## GaTe (gallium telluride), free-standing 2D crystal, biaxially strained in plane by -1%
DFT (LDA) results
EA: 4.02 eV

## BiInBr₆, free-standing 2D crystal
hybrid DFT (HSE06) results
EA: 3.77 eV

## GeSe (germanium selenide), free-standing 2D crystal
DFT (PBE) results
EA: 3.40 eV

## ScTeCl, free-standing 2D crystal, same cell size and shape as GaTeCl
rSCAN results
EA: 5.27 eV

## InSe (indium monoselenide), free-standing 2D crystal, biaxially strained in plane by +2.4%
vdW-DF-C09 results
EA: 4.61 eV

## Al4TeSe2S, sheet, +1.5% biaxial strain in its plane
DFT (PBE) results
remark: doubtful
EA: 3.94 eV

## HfTe₂ (hafnium ditelluride), free-standing 2D crystal
DFT (r2SCAN) results
EA: 4.74 eV

## Sn₃GeS₄, free-standing 2D crystal
r²SCAN+rVV10 results
remark: doubtful
EA: 3.52 eV

## WSe2, sheet, on the lattice of WS2
HSE06@PBE results
EA: 3.18 eV

## Mo₂SeS₃, free-standing 2D crystal, uniaxial strain ε_xx = +1.6%, x ∥ shortest lattice vector
DFT (r2SCAN) results
EA: 4.16 eV

## SnYSbTe₄, free-standing 2D crystal, same cell size and shape as SnBiSbTe₄
DFT (PBEsol) results
remark: doubtful
EA: 5.23 eV

## TiO2, sheet
DFT (r2SCAN) results
EA: 5.55 eV

## HfPtS₂Se₂, free-standing 2D crystal, biaxially strained in plane by +3.2%
DFT (PBEsol) results
remark: doubtful
EA: 5.23 eV

## ScSbSeTe₂, free-standing 2D crystal
optB88-vdW results
remark: doubtful
EA: 5.12 eV

## PbCl₂ (lead chloride), free-standing 2D crystal, biaxially strained in plane by +1.5%
DFT (PBE) results
EA: 4.46 eV

## PbO (lead(II) oxide), free-standing 2D crystal
DFT (r2SCAN) results
EA: 2.14 eV

## In₂SeS, free-standing 2D crystal, biaxially strained in plane by +1.5%
DFT (PBE) results
remark: doubtful
EA: 4.94 eV

## ZrSn₃S₄Se₄, free-standing 2D crystal
DFT (PBE) results
remark: doubtful
EA: 5.79 eV

## In2AlGaSe2Te2, sheet
HSE06+D3(BJ) results
remark: doubtful
EA: 4.11 eV

## TiSn2S6, sheet
DFT (PBEsol) results
EA: 5.83 eV

## SnSSe, free-standing 2D crystal, in-plane uniaxial ε = -1.5%, ⊥ shortest lattice translation
PBEsol+D3(BJ) results
remark: doubtful
EA: 5.57 eV

## MoSe₂ (molybdenum diselenide), free-standing 2D crystal
HSE06@PBE results
EA: 3.48 eV

## W3S4Se2, sheet, +1.2% biaxial strain in its plane
DFT (PBEsol) results
remark: doubtful
EA: 3.62 eV

## InTe, sheet, -1% biaxial strain in its plane
DFT (PBE) results
EA: 3.91 eV

## PbP, free-standing 2D crystal
LAK results
EA: 4.74 eV

## BiSbS₃, free-standing 2D crystal, in-plane uniaxial ε = -1.5%, ⊥ shortest lattice translation
HSE06@PBE results
remark: doubtful
EA: 4.88 eV

## Hf₂Zr₃S₁₀, free-standing 2D crystal
RPBE results
EA: 5.12 eV

## InGaSe₂, free-standing 2D crystal, biaxially strained in plane by +1.5%
DFT (PBEsol) results
remark: doubtful
EA: 4.58 eV

## As₂Te₃ (arsenic telluride), free-standing 2D crystal, biaxially strained in plane by +1.6%
PBE+D3 results
EA: 4.41 eV

## GeSb₂Te₄ (GST124), free-standing 2D crystal
DFT (LDA) results
remark: doubtful
EA: 4.29 eV

## NbOBrI, free-standing 2D crystal
rVV10 results
EA: 4.70 eV

## WS₂ (tungsten disulfide), free-standing 2D crystal, in-plane uniaxial ε = +1.6%, ⊥ shortest lattice translation
HSE06@PBE results
EA: 3.68 eV